| formula | space group | case | method | remark | result | observed |
|---|---|---|---|---|---|---|
| ordered Ge₀.₁₂₅Si₀.₈₇₅ | I-42m, #121 | - | LDA | - | average volume per atom 20.1 A^3/atom | - |
| VCu₃ | P6₃/mmc, #194 | - | r2SCAN | - | mean density of states in a window of roughly ±0.2 eV centred on EF 0.903 states/eV per atom; largest local magnetic moment (spin contribution) 2.220 Bohr magnetons | - |
| Cs₂KVBr₆ | Fm-3m, #225 | ferromagnetic | LDA | - | theoretical electronic band gap 0.00 eV | - |
| HfPbO₄ | Cmmm, #65 | - | PBEsol | - | average volume per atom 13.2 A^3/atom | - |
| YHfN₂ | R-3m, #166 | - | r2SCAN | - | heat of formation -2.06 eV/atom | - |
| NbWMoSe6 | P3m1 | - | r2SCAN+rVV10 | - | unit-cell edge length a 3.359 angstrom; length of lattice vector c 19.40 angstrom; calculated density 7.417 g/cm3; mean NN distance 2.552 angstrom | - |
| HfZr₂Pt₄Bi₄ | I-42m, #121 | - | PET-OMAD-S (machine-learned potential) | without LO-TO splitting | top zone-centre optical mode 191 1/cm | - |
| rocksalt ZrN | - | - | vdW-DF | - | theoretical electronic band gap 0.00 eV | band gap 0 eV (NaCl type, a metal, no gap) |
| La₂ScInO₆ | C2/m, #12 | - | evGW0@r2SCAN | - | theoretical smallest valence-to-conduction band gap at the same k-point 6.381 eV | - |
| Sr₄Mg₄Ga₃Sn | Pm, #6 | - | LDA | - | mean density of states in a window of roughly ±0.4 eV centred on EF 0.609 states/eV per atom | - |
| Sr₂GeO₂S₂ | C2/m, #12 | - | r2SCAN | - | average volume per atom 18.5 A^3/atom | - |
| Cd₃SnS₂Se₂ | Pmm2, #25 | - | r2SCAN | - | theoretical electronic band gap 0.00 eV | - |